DFT results

compound & system & theory & remark & in-plane IR intensity per cell (x + y) [km/mol] \\
\hline
α-cristobalite SiO₂(101) surface with 4.9 single silanol groups per nm² & band of the scissor of CH2 bonded to C and N (mixed with the scissor of CH2 bonded to two C; 3 modes per cell) at the reacting site after the step O-H* + SiMe3(NC4H8) → O-SiMe2(NC4H8)* + CH4, 1.6 nm² cell & DFT-PBEsol & not checked against measurements; the product may have lower forms; rough, from few k-points & 25 \\